Simulation summary

Crystal	Space group	Method	Remark	Result
Ba2ZrTiN4	P4mm, #99	PBEsol	-	calculated band gap 0.72 eV
Hf2S3	C2/m, #12	r2SCAN	doubtful: two programs disagree under PBEsol	mean distance to the nearest neighbour 2.507 Å; lattice constant b 10.72 Å
Hf2Pt2SSe7	P3m1, #156	rev-vdW-DF2	-	density 8.116 g/cm³; mean distance to the nearest neighbour 2.576 Å; lattice constant a 3.727 Å; lattice constant c 22.65 Å; mean distance from the Pt site to its 6 nearest neighbours 2.519 Å
C3H6Te	P2_1/c, #14	rVV10	-	volume 11.0 Å³ per atom